| Compound | Space group | Method | Shear modulus [GPa] | Young's modulus [GPa] |
|---|---|---|---|---|
| Ba3 O5 Ti1 | I4/mcm | r2SCAN | 38 | 98 |
| wolframite-type ScTaO₄ | - | r²SCAN+rVV10 | 79 | 209 |
| Be1 Cd1 S2 | I4̄2d | r²SCAN+rVV10 | 35 | 91 |
| L10 PdAu | P4/mmm | r2SCAN | 43 | 119 |
| Pd7Sb | Fm-3m | r2SCAN | 33 | 94 |
| Cs2 Na1 O4 V1 | P2₁/m | r²SCAN+rVV10 | 18 | 46 |
| C4 Ta1 Zr3 | Pm3̄m | r2SCAN | 197 | 471 |
| Li1 O1 Rb1 | Pnma | r2SCAN | 13 | 35 |